Simulation summary

A slab cut parallel to the (010) plane of TiSi (roughly 8 Å in thickness, outermost Ti sites occupied by W) was studied in PBE, where its work function equals 4.27 eV. Within LDA, cubic AlP(110) (slab thickness = 7.7 Å) is found to have an electron affinity of 4.63 eV.